DFT results

r2SCAN gives rhombohedral MoSi7C8 in R3m an enthalpy of formation of -0.21 eV per atom.